Calculated properties

According to TASK, interstitial H near the Si(001)/SiO$_2$ interface (0.5 Å into the Si from interface 1, bonded to 1 O at charge +1, bonded to 1 Si at charge -1) (remark: one site in one model; shallow levels aren't counted; its depth differs with its charge) has a charge state of lowest formation energy with E$_F$ at the silicon valence band edge of 1 e and a stable charge q with the Fermi energy at the bottom of the Si conduction band of -1 e.
According to HSE06, a Si vacancy with added H near the interface of HfO2/SiO2 on Si(001) (3.0 Å into the Si from interface 1, the upper (001) face of Si against SiO2) (remark: one site in one model; shallow levels aren't counted) has a charge state of lowest formation energy with E$_F$ at the silicon valence band edge of 1 e and a stable charge q with the Fermi energy at the bottom of the Si conduction band of -1 e.